Within harmonic transition-state theory on RPBE//rev-vdW-DF2, the reaction HCOOH* → COOH* + H* on Mo(110) precovered with 3.6 PF3 per nm² (1.12 nm² cell) is found to have a log10 of the forward rate coefficient in s⁻¹ at 200 °C of 12.6, a log10 of the forward rate coefficient in s⁻¹ at 300 °C of 12.9, a log10 of the forward rate coefficient in s⁻¹ at 400 °C of 13.0 and a lg(k_rev/s⁻¹) at 300 °C, site-normalised, unit coverages of 5.3.